DFT results

* rhombohedral Ba$_{2}$NCl (R$\bar{3}$m): PET-OMat-S+D3(BJ) (machine-learned potential) mean lattice thermal conductivity at 300 K 1.594 W/(m K), lattice thermal conductivity across the c axis at 300 K 1.803 W/(m K), lattice thermal conductivity along the c axis at 300 K 1.176 W/(m K), mean lattice thermal conductivity at 300 K with a single isotope of each element 1.598 W/(m K)
* tetragonal calcium mercury fluoride (CaHgF$_{4}$) (P4/mmm), periodic 1/1 multilayer: PET-MAD-S 1.6 (machine-learned potential) mean lattice thermal conductivity at 300 K 2.919 W/(m K), lattice thermal conductivity across the c axis at 300 K 3.166 W/(m K), lattice thermal conductivity along the c axis at 300 K 2.425 W/(m K), mean lattice thermal conductivity at 300 K with a single isotope of each element 2.923 W/(m K)